crystal & space group & system & functional & remark & result & measured \\
\hline
magnesium cadmium zinc oxide Mg₃CdZn₄O₈ & C2, no. 5 & - & GGA-PBEsol & - & incompressibility 118 GPa & - \\
magnesium lanthanum yttrium oxide MgLa₂YO & P4/mmm, no. 123 & - & GGA-PBEsol & - & density of states within about 0.4 eV of the Fermi energy 0.821 states/eV per atom & - \\
intermetallic CaZn₂Bi₂ (112̄0) & P3̄m1, no. 164 & 9.1 Å thick & HSE & - & calculated lowest direct bandgap 0.964 eV & - \\
Hf₃Zr₃CoAlIn & P6̄, no. 174 & - & PBEsol+DMFT & - & maximum long-time d-shell magnetic moment in the paramagnetic phase 0.091 Bohr magnetons; largest instantaneous d-shell magnetic moment 1.446 Bohr magnetons; m*/m_band 1.024 & - \\
Ti2CoGa3 & P63/mmc & - & r2SCAN+rVV10 & - & V/N 14 A^3/atom & - \\
MgCdIn4O8 & C2/m & Ge substituting for In (6-fold site), 1 in 8 & HSE & - & substitutional energy 0.8 eV & - \\
In₄GaP₄As (010) & Imm2, no. 44 & 8.2 Å thick & r²SCAN & - & calculated Eg 1.4 eV & - \\
KCdBiCl6 & P312 & neutral F interstitial, 27-atom cell & DD-r2SCANH & doubtful & calculated largest gap near EF 4.152 eV & - \\
ordered Ta₁.₅Nb₀.₅O₅ & P1, no. 1 & neutral oxygen vacancy (VO) (site 8 of 10), 28-atom supercell, elemental reference states & DFT-LDA & doubtful: it includes the strain energy of another functional's geometry & E_f 6.9 eV & - \\
Nb₂Mo₃S₇Se₃ & Cm, no. 8 & - & rVV10 & - & V/N 20 A^3/atom & - \\
Ta4Mo3 & C2/m & (100) surface, 15.2 Å film & r²SCAN & - & surface formation energy 3.0 J/m² & - \\
BaCaNi2Si2 & P4mm & Cu substituting for Ni, 1 in 8 & HSE03+SOC & - & density of states within about 0.4 eV of the Fermi energy 0.570 states/eV per atom & - \\
copper hafnium sulfide Cu₂HfS₃ & C2/m, no. 12 & - & HSE & - & calculated lowest direct bandgap 1.622 eV & - \\
Ta4W5 & I4/mmm & V substituting for W (next to 8 W), 1 in 15 & r²SCAN & - & density of states within about 0.4 eV of the Fermi energy 0.735 states/eV per atom & - \\
mercury zinc telluride Hg₂Zn₅Te₇ & Cm, no. 8 & - & GGA-PBEsol & - & incompressibility 47 GPa & - \\
Cs3RbGd4Se8 & R-3m & - & PET-OMat-S (machine-learned potential) & - & E_form -1.7 eV/atom & - \\
hafnium chromium silicide Hf₂CrSi₂ & P4/mbm, no. 127 & (100)-oriented surface, 16.0 Å thick & HSE & doubtful & work function Φ 3.7 eV & - \\
PdCuAl2 & Fm-3m & Au substituting for Pd, 1 in 8 & GGA-PBEsol & - & density of states within about 0.4 eV of the Fermi energy 0.207 states/eV per atom & - \\
Mg2Sc3Ni2 & Cmmm & (110) surface, 3.6 Å film & r²SCAN & - & surface formation energy 1.4 J/m² & - \\
ordered Mg₀.₁₂₅Zn₀.₈₇₅O & C2/m, no. 12 & neutral oxygen vacancy (VO) (site 1 of 4), supercell of 48 atoms & HSE & - & calculated largest gap near EF 1.898 eV; calculated energy separation between the highest filled and lowest empty states 1.898 eV & - \\
intermetallic Ta₂RuAl₃ & P6₃/mmc, no. 194 & - & r2SCAN+SOC & doubtful: it includes the strain energy of another functional's geometry & E_form -0.5 eV/atom & - \\
intermetallic Sr₂In₃Bi₂ (100) & C2/m, no. 12 & 11.2 Å thick & r²SCAN & - & density of states within about 0.2 eV of the Fermi energy 0.476 states/eV per atom & - \\
strontium tin oxide SrSnO₃ & P2₁/m, no. 11 & - & DD-r2SCANH & - & calculated largest gap near EF 5.404 eV; calculated energy separation between the highest filled and lowest empty states 5.404 eV & SrSnO3 (Pnma): optical gap = 3.88 eV (298 K, direct allowed transition, undoped, UV-visible absorption) \\
delta-SrSiO₃ & - & sodium dopant on a strontium site (NaSr) (site 3 of 3), sublattice concentration 1/6 & GGA-PBEsol & - & total spin moment per cell 1 Bohr magnetons; maximum atom-resolved spin moment 0.141 Bohr magnetons & - \\